DFT results

Task: estimate the HSE06 hybrid DFT result for Ge-site Mn (site 1 of 3) in IrGe₄ (P3₁21, trigonal) (1 in 24).
Answer: density of states within about 0.4 eV of the Fermi level 0.172 states/eV per atom, spin polarisation near the Fermi level 8.33 %, net spin moment of the cell 4.747 μB and largest spin moment on one atom 4.404 μB

Task: estimate the DFT (PBEsol) result for neutral interstitial O in CsCu₄S₃ (P4/mmm, tetragonal) (32-atom cell).
Answer: density of states within about 0.4 eV of the Fermi level 0.479 states/eV per atom

Task: estimate the HSE06 hybrid DFT result for Zr-site Hf in ZrTa₂NbN₄ (P4mm, tetragonal) (1 in 4).
Answer: density of states within about 0.4 eV of the Fermi level 0.309 states/eV per atom

Task: estimate the HISS result for Zn-site Al in Ti₃Zn₂O (P4₁32, cubic) (1 in 8).
Answer: density of states within about 0.4 eV of the Fermi level 0.562 states/eV per atom

Task: estimate the DFT-LDA result for neutral interstitial C in Co₃Ni₄Al₇ (Pm, monoclinic) (28-atom cell).
Answer: density of states within about 0.4 eV of the Fermi level 0.490 states/eV per atom

Q: What does DFT-LDA give for Hf₅Rh₄Cu (P4/mmm, tetragonal)?
A: The density of states within about 0.4 eV of the Fermi level is 0.810 states/eV per atom.

Q: What does MGGAC give for Pb-site Bi in Y₃PbC (Pm3̄m, cubic) (1 in 8)?
A: The density of states within about 0.4 eV of the Fermi level is 0.448 states/eV per atom.

Task: estimate the r²SCAN+SOC result for MgYCo2Cu2 (Imm2).
Answer: density of states within about 0.4 eV of the Fermi level 0.646 states/eV per atom, largest spin moment on one atom 1.350 μB and largest orbital moment on one atom, in size 0.067 μB